DFT results

We ran r²SCAN on the (101) face of ZrCoSi (Pnma, #62) and found that its work function φ is 3.44 eV.

We ran r²SCAN on the (110) surface of Sr8Al12SbO24I (P-43m) and found that its work function φ is 3.23 eV.

When the (101̄2) face of Ca₂Y₃Ge₃ (P6₃/mcm, #193) is calculated with GGA-PBEsol, the work function φ is 3.49 eV.

We ran r²SCAN on the (112̄3) face of Sc₃WRu₄ (R3̄m, #166) and found that its work function φ is 3.63 eV.

We ran r²SCAN on the (210) surface of Li2MgNi (F-43m) (no spin) and found that its work function φ is 3.07 eV.

When the (111̄) face of Zr₂TaC₂ (C2/c, #15) is calculated with r²SCAN, the work function φ is 3.51 eV.

We ran r²SCAN on the (001) face of MnP-type palladium monogermanide (Pnma, #62) and found that its work function φ is 4.62 eV.

When the (001) face of SrCa₂Cu₂ZnSi₃ (Cmcm, #63) is calculated with LDA, the work function φ is 2.01 eV.

We ran r²SCAN+rVV10 on the (303̄1) face of KCu₂Au₃ (P6/mmm, #191) and found that its work function φ is 3.97 eV.

When the (201̄) face of Mg₃Pt₃Au₂B (C2/m, #12) is calculated with r²SCAN, the work function φ is 4.31 eV.

When the (211) face of LaCu₃O₄ (Pm3̄n, #223) is calculated with r²SCAN, the work function φ is 4.62 eV.

We ran LDA on the (001) surface of Sr2LaCu2ZnSi3 (Cmcm) and found that its work function φ is 1.95 eV.

When the (201) face of Zr₃Si (P4₂/n, #86) is calculated with r²SCAN, the work function φ is 3.46 eV.

When the (111) surface of CuNi2O4 (Fd-3m) is calculated with r²SCAN, the work function φ is 4.52 eV.

When the (001) face of thorium monosilicide (Pnma, #62) is calculated with r²SCAN+rVV10, the work function φ is 3.20 eV.

When the (0001) face of Au₂Hf₂Ti₂N₃ (P3̄m1, #164) is calculated with r²SCAN, the work function φ is 3.98 eV.

When the (041) face of YGaSn₂ (Cmcm, #63) is calculated with r²SCAN, the work function φ is 3.38 eV.

We ran r²SCAN on the (101̄0) face of Hf₂CN (P6₃/mmc, #194) and found that its work function φ is 3.19 eV.

We ran r²SCAN on the (01-14) surface of Zr9O2N4 (P-3c1) and found that its work function φ is 2.95 eV.

We ran GGA-PBEsol on the (111) surface of LiHfAl2 (Fm-3m) and found that its work function φ is 3.86 eV.

We ran r²SCAN on the (0001) face of TiPd₃Cu₂ (P3̄m1, #164) and found that its work function φ is 4.49 eV.

We ran r²SCAN on the (10-10) surface of OsIr3 (P63/mmc) and found that its work function φ is 5.46 eV.

When the (101̄) face of TiTaFeCoAs₂ (P2₁/m, #11) is calculated with r²SCAN, the work function φ is 3.97 eV.

When the (010) face of ErScNi (Pmc2₁, #26) (nonmagnetic calculation) is calculated with r²SCAN, the work function φ is 2.81 eV.